r²SCAN + SOC predicts that negative charge carriers (e⁻) in Ti2ReB2 (P4/mbm, no. 127) (remark: The undoped crystal's own electrons and holes change the coefficient by 10 μV/K or more up to 10²¹ per cm³ at 300 K, up to 10²¹ at 600 K and up to 10²¹ at 900 K, and the second set's often at heavier doping and lower temperature too. Those values, of which some even have their sign reversed, hang on the overlap, and on giving electrons and holes the same relaxation time. r2SCAN can close a real gap. HSE06 gives these bands no gap) has a Seebeck coefficient at 600 K (doping 1e+18 per cm³) of 6 μV/K, a Seebeck coefficient at 600 K (doping 1e+19 per cm³) of 6 μV/K, a Seebeck coefficient at 600 K (doping 1e+20 per cm³) of 6 μV/K and a Seebeck coefficient at 600 K (doping 1e+21 per cm³) of 3 μV/K.
r²SCAN + SOC gives negative charge carriers (e⁻) in Ag2HfF6 (P-62m, no. 189) a Seebeck coefficient at 900 K (doping 1e+18 per cm³) of -561 μV/K, a Seebeck coefficient at 900 K (doping 1e+19 per cm³) of -364 μV/K and a Seebeck coefficient at 900 K (doping 1e+20 per cm³) of -178 μV/K.